First-principles data

LaCu₂O₄ (I4₁/a); DFT-r2SCAN (remark: doubtful: the cells may differ in a second way, such as a distortion that only some of them made, so their differences needn't come from the stated change); average DOS within approximately ±0.4 eV of the Fermi level: 0.215 states/eV per atom; spin polarization near the Fermi level: 79.97 %; maximum local spin moment: 0.343 μB
Nb₅Au₂ (I4/mmm); DFT-PBEsol; average DOS within approximately ±0.4 eV of the Fermi level: 0.903 states/eV per atom
ZrTa₂Pt₂Se₁₀ (P3m1); r2SCAN+D3(BJ)-ATM+SOC; average DOS within approximately ±0.4 eV of the Fermi level: 0.295 states/eV per atom
Sr₈PtBi₅ (I4̄), neutral Srᵢ, 28-atom cell; r2SCAN+SOC; average DOS within approximately ±0.4 eV of the Fermi level: 0.129 states/eV per atom
MoFeGa (P6̄2m), Ti_Mo, 1 in 9; DFT-HSE06; average DOS within approximately ±0.4 eV of the Fermi level: 0.256 states/eV per atom
Mg₂FeGa₃ (Cmcm); DFT-PBEsol; average DOS within approximately ±0.4 eV of the Fermi level: 0.435 states/eV per atom; spin polarization near the Fermi level: -14.48 %; VRH shear modulus G: 50.31 GPa; Hill Young's modulus EH: 125.8 GPa; maximum local spin moment: 1.450 μB; Poisson's ratio (Voigt–Reuss–Hill average): 0.250
HfZrAsP (P6̄m2), neutral Hf_Zr, 32-atom cell; r2SCAN+SOC; average DOS within approximately ±0.4 eV of the Fermi level: 0.271 states/eV per atom
Y8Te (P-62m), Bi substituting for Y (12-fold site), 1 in 24; DFT-r2SCAN; average DOS within approximately ±0.4 eV of the Fermi level: 1.085 states/eV per atom
alpha-titanium(III) oxide; vdW-DF-cx; average DOS within approximately ±0.4 eV of the Fermi level: 0.589 states/eV per atom
CuSn₂S₄ (Fd3̄m); DFT-r2SCAN; average DOS within approximately ±0.4 eV of the Fermi level: 0.380 states/eV per atom
Cu₆Zn₆In (C2/m); DFT-r2SCAN; average DOS within approximately ±0.4 eV of the Fermi level: 0.202 states/eV per atom
BaIr₂In₉ (P6/mmm), Zn_In (10-fold site), 1 in 18; vdW-DF-cx; average DOS within approximately ±0.4 eV of the Fermi level: 0.247 states/eV per atom
delafossite PtCoO₂; DFT-HSE06 (remark: doubtful); average DOS within approximately ±0.4 eV of the Fermi level: 0.081 states/eV per atom
YRuPO (P4/nmm); HSEsol; average DOS within approximately ±0.4 eV of the Fermi level: 0.210 states/eV per atom
TiMo3Se2Te6 (P3m1), Sb substituting for Mo (site 2 of 3), 11.1% Sb; rev-vdW-DF2; average DOS within approximately ±0.4 eV of the Fermi level: 0.470 states/eV per atom
La₈IrPt₅ (I4̄), neutral Ir_Pt (site 2 of 2), 28-atom cell; DFT-r2SCAN; average DOS within approximately ±0.4 eV of the Fermi level: 0.809 states/eV per atom
HfTiIr₂Co₂Zn₂ (P4̄m2), neutral Zn_Hf, 32-atom cell; DFT-PBEsol (remark: doubtful: the average over energy may be far from the value at the Fermi level itself, and can even change the other way); average DOS within approximately ±0.4 eV of the Fermi level: 0.404 states/eV per atom
Ti₂NbB₄ (Immm), neutral Vac_Ti, 35-atom cell; HISS; average DOS within approximately ±0.4 eV of the Fermi level: 0.241 states/eV per atom
Nb₃W₆Ta₂Mo (Immm); DFT-PBEsol; average DOS within approximately ±0.4 eV of the Fermi level: 0.568 states/eV per atom; VRH shear modulus G: 104.3 GPa; Hill Young's modulus EH: 276.6 GPa; highest Γ-point phonon frequency of the simulation cell: 263.9 cm^-1; energy relative to the composition-weighted average of NbW₂Mo and NbW₂Ta in their Immm forms: -6.926 meV atom⁻¹; Poisson's ratio (Voigt–Reuss–Hill average): 0.326
tantalum nitride (P6̄2m), Ga_Ta (6-fold site), 1 in 18; DFT-PBEsol; average DOS within approximately ±0.4 eV of the Fermi level: 0.136 states/eV per atom
SnGe₂ (Cm); DFT-r2SCAN (remark: doubtful: the average over energy may be far from the value at the Fermi level itself, and can even change the other way); average DOS within approximately ±0.4 eV of the Fermi level: 0.080 states/eV per atom
delta-Pd2Al3 (P-3m1), Lu substituting for Pd, 1 in 12; r2SCAN+SOC; average DOS within approximately ±0.4 eV of the Fermi level: 0.225 states/eV per atom
Nb₁₀Ga₆C (P3̄1m), Si_Ga, 1 in 12; DFT-r2SCAN; average DOS within approximately ±0.4 eV of the Fermi level: 0.480 states/eV per atom
Y₃Ru₂Ni (P4/mmm); DFT-HSE06; average DOS within approximately ±0.4 eV of the Fermi level: 0.362 states/eV per atom